Simulation summary

Formula  Symmetry  Method  Remark  Highest Γ-point phonon frequency [cm^-1]
Ta2WMo3  Amm2, #38  EAM (force field)  without LO-TO splitting  245
PdAg5  Cmmm, #65  PET-MAD-S 1.6 (machine-learned potential)  without LO-TO splitting  168